Calculations on Rh (#225) with r²SCAN (remark: not checked against measurements) yield a Rh Frenkel defect formation energy per pair, non-interacting limit of 7.85 eV.